Computed values

Calculations on La3CoBi (I4/mcm) with HSE06 (remark: doubtful: it includes the strain energy of another functional's geometry) yield a ΔH_f of -0.45 eV atom⁻¹. With PET-OMAD-S (machine-learned potential), we obtain for Hg2Zn3Se3Te2 (Cm) a ΔH_f of -0.38 eV atom⁻¹.